Calculated properties

compound	case	method	remark	result
Cu replacing Si at the coincidence heterointerface of the tetragonal polymorph of MoSi<sub>2</sub>, (110) face, and the Ti-terminated (111) face of TiN	one solute atom per 0.71 nm², matched at 4:9 surface cells, rotated by 0.1°, TiN strained by 0.9% and 0.6%	DFT-PBEsol	not checked against measurements; an idealized interface, with no sites tried inside the TiN	segregation energy from a substitutional site in bulk MoSi2 (negative if bound) (most stable site) -0.57 eV
S substitution for Mo at the (114)[1-10] symmetric tilt GB in C11b-type MoSi<sub>2</sub>	one solute atom per 0.81 nm²	DFT (r2SCAN)	not checked against measurements; the solute relaxes over 1 Å off that site	segregation energy from a substitutional site in bulk MoSi2 (negative if bound) (most stable site) -2.36 eV
S substituting for Si at the coincidence interface of tetragonal MoSi2(110) with β-Si3N4(0001)	substituting on the most compressed Si site, one solute atom per 0.53 nm², matched at 3:1 surface cells, rotated by 29.9°, Si3N4 strained by 3.1% and 2.8%	DFT (r2SCAN)	not checked against measurements; an idealized interface, with no sites tried inside the Si3N4	segregation energy from a substitutional site in bulk MoSi2 (negative if bound) -0.97 eV
As substituting for Si at the coincidence interface of tetragonal MoSi2(110) with Si-terminated 3C-SiC(111)	substituting for Si 1.0 Å from the interface plane, one solute atom per 0.71 nm², matched at 4:9 surface cells, rotated by 0.1°, SiC strained by -2% and -2.3%	DFT (r2SCAN)	not checked against measurements; an idealized interface, with no sites tried inside the SiC	segregation energy from a substitutional site in bulk MoSi2 (negative if bound) -0.82 eV